- MnCaSe2 in R-3m: r²SCAN √⟨u²⟩ per Cartesian component for Ca at 298 K 0.099 Å, √⟨u²⟩ per Cartesian component for Mn at 298 K 0.120 Å, √⟨u²⟩ per Cartesian component for Se at 298 K 0.092 Å
- inverse spinel dizinc stannate in Imma: r²SCAN √⟨u²⟩ per Cartesian component for Zn at 0 K 0.041 Å, √⟨u²⟩ per Cartesian component for Sn at 0 K 0.031 Å, √⟨u²⟩ per Cartesian component for O at 0 K 0.053 Å
- Ga2Te3 in Cc: r2SCAN and r2SCAN+rVV10 refractive index for light polarized along the b axis 3.100, refractive index n for polarisation along θ = 75° from z, φ = 0° from x 3.109, refractive index n for polarisation along θ = 15° from z, φ = 180° from x 3.246
- Cu2Nd4O7 in C2/m, conduction-band electrons: HSE06 peak τ-scaled power factor σS²/τ at room temperature under the constraint abs(S) ≥ 100 μV K⁻¹ 3.0 ×10¹⁰ W/(m K² s), peak τ-scaled power factor σS²/τ at 600 K under the constraint abs(S) ≥ 100 μV K⁻¹ 23 ×10¹⁰ W/(m K² s)
- sulvanite NbCu3Te4: r2SCAN and r2SCAN+rVV10 (remark: signs depend on the cell's orientation) purely electronic Pockels coefficient r41 1.60 pm/V
- AlInP2 in P-4m2: r²SCAN highest phonon frequency ω_max 450 cm⁻¹, highest LO phonon frequency at Γ 450 cm⁻¹, average phonon frequency 255 cm⁻¹, Debye temp. (from avg. phonon frequency) 489 K, width of the largest phonon bandgap 25 cm⁻¹, zero-point vibrational energy 47.4 meV/atom
- rock-salt NbC in Fm-3m: r²SCAN energy of the highest-frequency phonon mode 81 meV
- PtPdF6 in P2_1/c: r²SCAN (remark: without LO-TO splitting) maximum zone-center phonon frequency (no LO-TO splitting) 575 cm⁻¹